DFT results

The reaction O-SiH2I* + H2O → O-SiH2(OH)* + HI (co-reactant's ligand exchange; following O-H* + SiH2I2 → O-SiH2I* + HI; the grafted Si is bonded to one O of the surface) on amorphous InGaZnO₄ with 6.9 OH/nm² (1.16 nm² slab cell) was studied in HSE06-D3(BJ)//r2SCAN+rVV10 (remark: not checked against measurements; one patch of a glass that a learned potential made), where its E_ads of the unreacted molecule (negative = bound) equals -0.91 eV, its reaction energy ΔE, separated reactants → separated products equals 0.16 eV, its reaction energy from separated reactants to separated products, best site found equals -0.23 eV, its reaction energy from separated reactants to adsorbed products, before desorption equals -0.43 eV and its desorption energy of the gas-phase product equals 0.59 eV.